{"compound": "ordered Mg0.125Zn0.875Se", "space_group": "F-43m", "system": "substitutional rhodium on the zinc site (RhZn), atomically ordered alloy, substitution at the 4b Wyckoff site, 4 neighbouring Se atoms, average site–Se distance 2.47 Å", "method": "DD-RSH-CAM", "closest rhodium–selenium distance, charge state +1 [Å]": 2.42, "displacement of Rh from the lattice site in charge state +1 [Å]": 0.04, "closest rhodium–selenium distance, charge state 0 [Å]": 2.50, "displacement of Rh from the lattice site in charge state 0 [Å]": 0.02, "closest rhodium–selenium distance, charge state -1 [Å]": 2.53, "displacement of Rh from the lattice site in charge state -1 [Å]": 0.20}